DFT results

r2SCAN+rVV10 predicts that C6H11NO4 (C2) has an electron mass (along b) of 3.0 m_e, an electron mass (at 24° from the normal to the bc plane) of 3.1 m_e and an electron mass (at 5° from [10−1]) of 6.4 m_e.
r2SCAN+rVV10 gives La₆PtSe₂S₃ (C2/m, #12) a nearest neighbours (La–S) of 2.91 Å, a nearest neighbours (La–Pt) of 2.92 Å and a nearest neighbours (La–Se) of 3.02 Å.